DFT results

Within r²SCAN, TlAlF6 [P4122, No. 91] is found to have a high-frequency dielectric constant ε_∞ (r2SCAN) of 1.91.

Within r²SCAN, Be3Hf2O7 [P-421m] is found to have a high-frequency dielectric constant ε_∞ (r2SCAN) of 4.02.

K2TlScF6 [F-43m, No. 216] was studied in r²SCAN, where its high-frequency dielectric constant ε_∞ (r2SCAN) equals 2.33.

Within r²SCAN, Sr2Bi2O5 [Pnma, No. 62] is found to have a high-frequency dielectric constant ε_∞ (r2SCAN) of 4.13.

AgMnO4 [Cmcm, No. 63] was studied in r²SCAN, where its high-frequency dielectric constant ε_∞ (r2SCAN) equals 9.58.

Within r²SCAN, β-Li3N is found to have a high-frequency dielectric constant ε_∞ (r2SCAN) of 4.84.

Within r²SCAN, SrCa2SiH2 [Pnma] is found to have a high-frequency dielectric constant ε_∞ (r2SCAN) of 10.16.

Within r²SCAN, SnBrCl [Pnma, No. 62] is found to have a high-frequency dielectric constant ε_∞ (r2SCAN) of 5.17.

Sr2RhH5 [I4mm] was studied in r²SCAN, where its high-frequency dielectric constant ε_∞ (r2SCAN) equals 6.61.

Within r²SCAN, CsLuO2 [R-3m] is found to have a high-frequency dielectric constant ε_∞ (r2SCAN) of 3.92.

K3TaS4 [Pnma] was studied in r²SCAN, where its high-frequency dielectric constant ε_∞ (r2SCAN) equals 3.55.

Within r²SCAN, Mg3BN3 [P63/mmc] is found to have a high-frequency dielectric constant ε_∞ (r2SCAN) of 3.84.

Cu2MoSe4 [P-42c, No. 112] was studied in r²SCAN, where its high-frequency dielectric constant ε_∞ (r2SCAN) equals 7.38.

Na3Au2O4F [C2/m] was studied in r²SCAN, where its high-frequency dielectric constant ε_∞ (r2SCAN) equals 3.87.

K2AgBi [Cmcm, No. 63] was studied in r²SCAN, where its high-frequency dielectric constant ε_∞ (r2SCAN) equals 7.41.

Within r²SCAN, CuTe2Cl [P21/c, No. 14] is found to have a high-frequency dielectric constant ε_∞ (r2SCAN) of 9.02.

KBiGeS4 [P21/c, No. 14] was studied in r²SCAN, where its high-frequency dielectric constant ε_∞ (r2SCAN) equals 5.84.

Within r²SCAN, Ca4OCl6 [P63mc, No. 186] is found to have a high-frequency dielectric constant ε_∞ (r2SCAN) of 3.12.

Tl2IBr [Fm-3m, No. 225] was studied in r²SCAN, where its high-frequency dielectric constant ε_∞ (r2SCAN) equals 6.10.

Within r²SCAN, Cs2KP [Pmmn, No. 59] is found to have a high-frequency dielectric constant ε_∞ (r2SCAN) of 6.82.

Cs2PtS2 [Immm, No. 71] was studied in r²SCAN, where its high-frequency dielectric constant ε_∞ (r2SCAN) equals 5.34.

Li5CuO4 [C2/m] was studied in r²SCAN, where its high-frequency dielectric constant ε_∞ (r2SCAN) equals 4.05.

Cs2LuAlO4 [I-4, No. 82] was studied in r²SCAN, where its high-frequency dielectric constant ε_∞ (r2SCAN) equals 3.10.

Within r²SCAN, Cu3ScSe3 [R-3, No. 148] is found to have a high-frequency dielectric constant ε_∞ (r2SCAN) of 11.93.

Within r²SCAN, Cs2PbCl6 [Fm-3m, No. 225] is found to have a high-frequency dielectric constant ε_∞ (r2SCAN) of 3.16.

LiGaB2O5 [Pna21, No. 33] was studied in r²SCAN, where its high-frequency dielectric constant ε_∞ (r2SCAN) equals 2.59.

YPO4 [F-43m, No. 216] was studied in r²SCAN, where its high-frequency dielectric constant ε_∞ (r2SCAN) equals 2.01.

Within r²SCAN, Li4PbSnS4 [P3m1, No. 156] is found to have a high-frequency dielectric constant ε_∞ (r2SCAN) of 7.48.

Within r²SCAN, LuCoTeO6 [P312] is found to have a high-frequency dielectric constant ε_∞ (r2SCAN) of 4.58.

Within r²SCAN, Ba3SrTa2O9 [P-3m1, No. 164] is found to have a high-frequency dielectric constant ε_∞ (r2SCAN) of 4.10.

NaScSe2 [R-3m] was studied in r²SCAN, where its high-frequency dielectric constant ε_∞ (r2SCAN) equals 6.28.

Within r²SCAN, YTh2SiN5 [P4/ncc] is found to have a high-frequency dielectric constant ε_∞ (r2SCAN) of 7.20.